Simulation summary

| formula | symmetry | functional | remark | result |
|---|---|---|---|---|
| CaNi3Se4 | Pmma | r²SCAN | - | maximum atomic magnetic moment μ_max 1.17 μB; magnetization 0.00 T |
| SrCu3O3 | C2/m | r²SCAN | - | maximum atomic magnetic moment μ_max 0.51 μB; magnetization 0.00 T; absolute value of the spin polarization at EF 0.00 %; energy change from FM to the most stable non-FM ordering -89 meV per magnetic atom |
| HfO5V2 | P21/c | r2SCAN+U+rVV10 | - | maximum atomic magnetic moment μ_max 1.48 μB; magnetization 0.00 T; energy change from FM to the most stable non-FM ordering -10 meV per magnetic atom |
| NiPt2Zn | P4/mmm | r²SCAN | - | maximum atomic magnetic moment μ_max 0.90 μB; magnetization 0.26 T; absolute value of the spin polarization at EF 38 %; energy change from FM to the most stable non-FM ordering 6 meV per magnetic atom |
| FeMgMnS3 | P1 | r2SCAN+rVV10 | the magnetic order is undecided | maximum atomic magnetic moment μ_max 4.32 μB; magnetization 0.08 T; energy change from FM to the most stable non-FM ordering -117 meV per magnetic atom |
| FeNaPd6 | Fm-3m | r²SCAN | - | maximum atomic magnetic moment μ_max 3.54 μB; magnetization 0.50 T; absolute value of the spin polarization at EF 39 %; energy change from FM to the most stable non-FM ordering 86 meV per magnetic atom |
| LiFe2Ga4 | P4/mmm | r²SCAN | - | maximum atomic magnetic moment μ_max 2.55 μB; magnetization 0.00 T; absolute value of the spin polarization at EF 0.00 %; energy change from FM to the most stable non-FM ordering -119 meV per magnetic atom |
| AlBMn | Cmcm | r²SCAN | - | maximum atomic magnetic moment μ_max 2.37 μB; magnetization 0.00 T; absolute value of the spin polarization at EF 0.00 %; energy change from FM to the most stable non-FM ordering -97 meV per magnetic atom |